Calculated properties

NiRuAl2 in P4/mmm, No. 123 was studied in DFT (r2SCAN), where its absolute value of the nuclear quadrupole coupling constant of ruthenium equals 36.2 MHz, its highest-frequency Ru NQR line equals 10.9 MHz, its V_zz(Al) equals 0.27 ×10²¹ V/m², its aluminum electric field gradient (EFG) asymmetry parameter equals 0.00, its absolute value of the nuclear quadrupole coupling constant of aluminum equals 0.960 MHz and its highest-frequency Al NQR line equals 0.288 MHz.